First-principles data

Task: estimate the HSE06 hybrid DFT result for a C dangling bond (backed by three Si) with added H near the interface of nitrided SiO2 on the polar faces of 4H-SiC (1.0 Å into the 4H-SiC from interface 2, the C face, (000-1), of 4H-SiC against nitrided SiO2) (remark: one site in one model; a lower structure may be missing; this method missed its lab check).
Answer: binding energy (positive if bound) relative to interstitial H 4.9 Å into the 4H-SiC (Fermi level at the VBM of 4H-SiC) 2.66 eV, binding energy (positive if bound) relative to interstitial H 4.9 Å into the 4H-SiC (Fermi level at mid-gap of 4H-SiC) 4.23 eV and binding energy (positive if bound) relative to interstitial H 4.9 Å into the 4H-SiC (Fermi level at the CBM of 4H-SiC) 1.67 eV